1. the reaction Al(CH3CH(CH2)CH3)3Cl* + Rh(PF3)2* → Al(CH3CH(CH2)CH3)2Cl* + Rh(CH3CH(CH2)CH3)(PF3)2* on Al/Rh-terminated RhAl(110): rev-vdW-DF2 (remark: this method missed its lab check) barrier height from the separately adsorbed reactants 1.07 eV
2. *C2H2 + *O → *CHC + *OH on Mo(110): optB88-vdW//rev-vdW-DF2 (remark: the same calculation in rev-vdW-DF2 missed its lab check) barrier height from the separately adsorbed reactants 1.82 eV
3. elementary step cyclo[CH(O)CH2CH2CHCHCH2CH2CH]* + O* -> cyclo[CCH2CH2CH(O)CHCH2CH2CH]* + OH* on the Ru(0001) surface: r²SCAN+rVV10//rev-vdW-DF2 (remark: the same calculation in rev-vdW-DF2 missed its lab check) barrier height from the separately adsorbed reactants 1.31 eV
4. the reaction Ta(CH3O)* + H* → Ta* + CH3OH* on Al-terminated Al3Ta(110): RPBE//rev-vdW-DF2 (remark: only an estimate, as no saddle converged) barrier height from the separately adsorbed reactants 2.05 eV
5. surface reaction AlCl3(ads) + NiCl2(ads) → AlCl4(ads) + NiCl(ads) on Al/Ni-terminated NiAl(110): optB88-vdW//rev-vdW-DF2 (remark: the same calculation in rev-vdW-DF2 missed its lab check; only an estimate, as no saddle converged; further bonds break past the saddle; the top lies below the separated reactants or products) barrier height from the separately adsorbed reactants 0.36 eV
6. elementary step hfac* + N2H4* → H(hfac)* + NH2NH* over Ir(111), Hhfac: hexafluoroacetylacetone (enol), hfac: hexafluoroacetylacetonate: r²SCAN+rVV10//rev-vdW-DF2 (remark: the same calculation in rev-vdW-DF2 missed its lab check; a lower minimum lies just before the saddle; the top lies below the separated reactants or products) barrier height from the separately adsorbed reactants -0.06 eV
7. reaction NiCp2* + H* → Ni(Cp)* + CpH* on Ni/Si-terminated NiSi(111): RPBE//rev-vdW-DF2 (remark: the surface itself rearranges; the saddle is only one stage's, and another may be higher; DFT didn't follow the whole path) barrier height from the separately adsorbed reactants 1.94 eV
8. the reaction Ta(N(CH3)2)* + H* → Ta* + HN(CH3)2* on Si-terminated TaSi2(10-12): r²SCAN+rVV10//rev-vdW-DF2 (remark: the same calculation in rev-vdW-DF2 missed its lab check; the saddle is only one stage's, and another may be higher; DFT didn't follow the whole path) barrier height from the separately adsorbed reactants 2.11 eV
9. reaction PtCl2(CO)2* + Si* → PtCl(CO)2* + SiCl* on Si-terminated PtSi(011) (axes b < a < c): r²SCAN+rVV10//rev-vdW-DF2 (remark: the same calculation in rev-vdW-DF2 missed its lab check; a pose with a barely broken bond is lower; the saddle has no imaginary mode on a rigid slab) barrier height from the separately adsorbed reactants 0.04 eV
10. Ir(CH2CHCH2)2* + H* → Ir(CH2CHCH2)* + CH3CHCH2* on IrAl(110) (Al/Ir termination): rev-vdW-DF2 (remark: this method missed its lab check; a bond is so stretched that an adsorbate may be little more than its pieces; the path may not begin at the reactant's pose) barrier height from the separately adsorbed reactants 0.85 eV
11. reaction between adsorbed Al(CH3CH(CH2)CH3)2 and adsorbed TiCl4 yielding Al(CH3CH(CH2)CH3)2Cl and TiCl3 adsorbates on aluminum-terminated Al3Ti(110): r²SCAN+rVV10//rev-vdW-DF2 (remark: the same calculation in rev-vdW-DF2 missed its lab check; further bonds break past the saddle) barrier height from the separately adsorbed reactants 0.64 eV
12. the reaction W(N(CH3)2)2* + O* → W(CH3NCH2)(N(CH3)2)* + OH* on W(110): RPBE//rev-vdW-DF2 barrier height from the separately adsorbed reactants 1.92 eV
13. elementary step cyclo[CH(O)CH2CHCHCHCH]* + O* -> cyclo[CH(O)CHCHCHCHCH]* + OH* on the Rh(111) surface: rev-vdW-DF2 (remark: this method missed its lab check; a lower path, on which other bonds change too, may exist) barrier height from the separately adsorbed reactants 1.28 eV
14. Ti(NH)F3* + H* → Ti(NH)F2* + HF* on TiN(100) (N/Ti termination): r²SCAN+rVV10//rev-vdW-DF2 (remark: the same calculation in rev-vdW-DF2 missed its lab check; freeing the products takes more than this barrier; only an estimate, as no saddle converged; a reactant or product has no intact minimum) barrier height from the separately adsorbed reactants 2.01 eV
15. *CH3N(CH3)CH2CHN(CH3)CH3 + *O → *CH3N(CH3)CH2CN(CH3)CH3 + *OH on Ni(111): rev-vdW-DF2 (remark: this method missed its lab check) barrier height from the separately adsorbed reactants 1.27 eV
16. reaction Al(N(CH3)2)* + H* → Al* + HN(CH3)2* on Al-terminated θ-CuAl2(001): RPBE//rev-vdW-DF2 (remark: the saddle is only one stage's, and another may be higher; DFT didn't follow the whole path) barrier height from the separately adsorbed reactants 1.02 eV
17. *CH3N(CH3)CH2C(CH2)O + *O → *CH3N(CH3)CHC(CH2)O + *OH on Cu(111): r²SCAN+rVV10//rev-vdW-DF2 (remark: the same calculation in rev-vdW-DF2 missed its lab check) barrier height from the separately adsorbed reactants 0.88 eV
18. the reaction TiCl2* + H* → TiCl* + HCl* on Si-terminated C54-TiSi2(111): rev-vdW-DF2 (remark: this method missed its lab check) barrier height from the separately adsorbed reactants 1.45 eV
19. the reaction SiN(CH3)2* + H* → HN(CH3)2* + Si* on Ru/Si-terminated CsCl-type RuSi(110): rev-vdW-DF2 (remark: this method missed its lab check; the saddle is only one stage's, and another may be higher; DFT didn't follow the whole path) barrier height from the separately adsorbed reactants 1.70 eV
20. reaction of adsorbed NbCl5 with adsorbed H to form adsorbed NbCl4 and adsorbed HCl on the Si-terminated (10-12) facet of NbSi2: RPBE//rev-vdW-DF2 (remark: a lower path, on which other bonds change too, may exist) barrier height from the separately adsorbed reactants 2.25 eV
21. *CH3C(O)NCH + *O → *CH3C(O)NC + *OH on Co(0001): RPBE//rev-vdW-DF2 (remark: a lower path, on which other bonds change too, may exist) barrier height from the separately adsorbed reactants 1.44 eV
22. the reaction NH3* + Cl* → NH2* + HCl* on Si-terminated ZrSi2(021) (axes c < a < b): r²SCAN+rVV10//rev-vdW-DF2 (remark: the same calculation in rev-vdW-DF2 missed its lab check) barrier height from the separately adsorbed reactants 1.30 eV
23. the reaction WCl6* + SiCl3* → WCl5* + SiCl4* on Si-terminated tetragonal WSi2(112): rev-vdW-DF2 (remark: this method missed its lab check; a lower path, on which other bonds change too, may exist; a much lower path may exist; DFT didn't follow the whole path; further bonds break past the saddle) barrier height from the separately adsorbed reactants 2.23 eV
24. reaction Ta((CH3)3CN)(N(CH3)2)2(NH2)* + H* → Ta((CH3)3CN)(N(CH3)2)(NH2)* + HN(CH3)2* on N-terminated ε-TaN(10-11): RPBE//rev-vdW-DF2 (remark: a lower minimum lies just before the saddle) barrier height from the separately adsorbed reactants 0.72 eV